Calculated properties

orthorhombic ScSbTe3 in Pnma, orthorhombic
functional: DFT-HSE06
calculated band gap: 1.15 eV